Mo₄Pt₃Ag [Cmm2, no. 35] by r2SCAN+rVV10 => density of states within about 0.2 eV of the Fermi level 0.646 states/eV per atom